Computed values

PET-MAD-S 1.6 (machine-learned potential) run on In2PAs [I-42d], +0.5% uniaxial strain along [001] finished: energy relative to the unstrained cell = 0.185 meV/atom, uniaxial stress, positive in tension = 0.322 GPa
Tersoff (force field) run on silicon dioxide (SiO2) [P6_222], +2% [0001] uniaxial strain finished: energy relative to the unstrained cell = 1.317 meV/atom, uniaxial stress, positive in tension = 1.500 GPa
Tersoff (force field) run on zinc-blende gallium(III) nitride, +0.75% [111] uniaxial strain finished: energy relative to the unstrained cell = 0.636 meV/atom, uniaxial stress, positive in tension = 2.397 GPa
MACE-MPA-0 (machine-learned potential) run on GaNbO7Sr3 [I4mm], under biaxial strain of +2% in the (001) plane finished: energy relative to the unstrained cell = 6.069 meV/atom, mean in-plane stress, positive in tension = 3.413 GPa
Vashishta (force field) run on ZB indium(III) phosphide, under biaxial strain of +1% in the (001) plane finished: energy relative to the unstrained cell = 1.471 meV/atom, mean in-plane stress, positive in tension = 0.924 GPa
PBE+D3(BJ) run on ordered Ge0.5Sn2.5N4 [Pm], sheared by +1.5% between the [001] and [010] axes finished: energy relative to the unstrained cell = -2.092 meV/atom, shear stress = 0.418 GPa
LDA run on ordered MoS1.5Te0.5 [P-6m2], under biaxial strain of -1% in the (0001) plane finished: energy relative to the unstrained cell = 2.754 meV/atom, mean in-plane stress, positive in tension = -2.421 GPa
SevenNet-l3i5 (machine-learned potential) run on SSeTeZn3 [P3m1], under biaxial strain of +3% in the (11-20) plane finished: energy relative to the unstrained cell = 11.59 meV/atom, mean in-plane stress, positive in tension = 2.550 GPa
PET-MAD-S 1.6+D3(BJ) (machine-learned potential) run on SSeW [P-3m1], under biaxial strain of +2% in the (0001) plane finished: energy relative to the unstrained cell = 13.14 meV/atom, mean in-plane stress, positive in tension = 5.332 GPa
PBE+D3(BJ) run on cadmium(II) chloride (CdCl2) [R-3m], under biaxial strain of +2% in the (0001) plane, other dimensions fixed finished: energy relative to the unstrained cell = 3.465 meV/atom, mean in-plane stress, positive in tension = 1.395 GPa
GFN1-xTB (tight binding) run on ordered Sn0.25Si0.25Ge0.5 [P3m1], under biaxial strain of -2% in the (0001) plane finished: energy relative to the unstrained cell = 8.399 meV/atom, mean in-plane stress, positive in tension = -2.626 GPa
LDA run on Ag6Cr2O8BrCl [P4mm], -1% uniaxial strain along [100] finished: energy relative to the unstrained cell = 0.241 meV/atom, uniaxial stress, positive in tension = -0.488 GPa